- bare (100) face of TiN, reaction Ru(EtCp)(NC4H4) → C11H12NRu* + H* (by C-H scission, on the surface's metal atoms; Ru(EtCp)(NC4H4) = (ethylcyclopentadienyl)(pyrrolyl)ruthenium) at a full inhibitor layer of butanethiol (bound by BuSH → C4H9S* + ½ H2; 5.6 per nm²), less one molecule per cell,, 1.78 nm² surface unit cell, gas-phase pressure of 10 Pa: transition-state theory on r²SCAN+rVV10 (remark: not checked against measurements; from a constrained structure, not a true saddle; the final products' energy is unknown; the reference layer relaxed to a lower form; with estimated vibrations) log10 of the net rate per site in s⁻¹, ignoring competing reactions (150 °C) -48.1, log10 of the net rate per site in s⁻¹, ignoring competing reactions (250 °C) -39.1, log10 of the net rate per site in s⁻¹, ignoring competing reactions (350 °C) -32.9
- bare NiSi(010) surface, indexed in Pnma with b as the shortest axis, reaction Ru(tmm)(CO)3 → Ru(tmm)(CO)2* + CO* (Ru(tmm)(CO)3 = tricarbonyl(trimethylenemethane)ruthenium) at a full inhibitor layer of butanethiol (bound by BuSH → C4H9S* + H*; 4.4 per nm²), less one molecule per cell,, 1.13 nm² surface unit cell, gas-phase pressure of 10 Pa: transition-state theory on optB88-vdW//r²SCAN+rVV10 (remark: not checked against measurements; the product can fall back, so it assumes a further step that takes 1 s; the reference layer relaxed to a lower form; the slab has a lower form; with estimated vibrations) log10 of the net rate per site in s⁻¹, ignoring competing reactions (150 °C) -25.0, log10 of the net rate per site in s⁻¹, ignoring competing reactions (250 °C) -21.2, log10 of the net rate per site in s⁻¹, ignoring competing reactions (350 °C) -20.1
- hydroxylated m-ZrO2(-111) with 4.5 × 10¹⁴ bridging OH/cm², reaction O-H* + Mo(cht)(CO)3 → O-Mo(CO)3(cht·H)* (Mo(cht)(CO)3 = tricarbonyl(cycloheptatriene)molybdenum), 1.33 nm² surface unit cell, gas-phase pressure of 10 Pa: transition-state theory on ωB97M-V//r²SCAN+rVV10 (remark: r2SCAN+rVV10 missed its lab check on sticking probabilities; a lower, reacted state exists; includes a rearrangement of the surface; the product can fall back, so it assumes a further step that takes 1 s) log10 of the net rate per site in s⁻¹, ignoring competing reactions (150 °C) -8.4, log10 of the net rate per site in s⁻¹, ignoring competing reactions (250 °C) -9.6, log10 of the net rate per site in s⁻¹, ignoring competing reactions (350 °C) -10.5, log10 of the net rate per site in s⁻¹, ignoring competing reactions (450 °C) -11.0
- amorphous Al2O3 surface bearing 7.2 OH groups per nm², reaction WF6 → WF5* + F* at a full inhibitor layer of bis(dimethylamino)dimethylsilane (bound by SiMe2(NMe2)2 + H* → SiC4H12N* + C2H7N; 1.8 per nm²), 1.11 nm² surface unit cell, gas-phase pressure of 10 Pa: transition-state theory on optB88-vdW//r²SCAN+rVV10 (remark: not checked against measurements; a product has no bond to the surface, and might desorb; a surface atom is drawn up, over an unknown barrier; from a constrained structure, not a true saddle; one patch of a glass that a learned potential made; other bonds change too; the slab has a lower form; the top may be a constrained point on the way into the layer; with estimated vibrations) log10 of the net rate per site in s⁻¹, ignoring competing reactions (250 °C) 0.6, log10 of the net rate per site in s⁻¹, ignoring competing reactions (400 °C) 0.2, log10 of the net rate per site in s⁻¹, ignoring competing reactions (550 °C) -0.3